Crystal & Symmetry & Case & Theory & Remark & Result \\
\hline
KLaTi2O6 & P4/mmm & - & DFT-PBE & doubtful & directional harmonic mean hole mass ⟨1/mh*⟩⁻¹ 1.455 m_0 \\
BiAlO3 & P63/mmc & on the lattice of LuAlO3 & PBE+D3(BJ) & - & directional harmonic mean hole mass ⟨1/mh*⟩⁻¹ 1.219 m_0 \\
In3TeSeS & Cm & - & PBE+D3(BJ) & - & directional harmonic mean hole mass ⟨1/mh*⟩⁻¹ 0.220 m_0; arithmetic mean of the Voigt and Reuss shear moduli 13.35 GPa; polycrystalline Young's modulus (Hill) 33.56 GPa; Poisson's ratio (Voigt–Reuss–Hill average) 0.257 \\
InGa2P3 & I-4m2 & - & DFT-PBEsol & - & directional harmonic mean hole mass ⟨1/mh*⟩⁻¹ 0.183 m_0 \\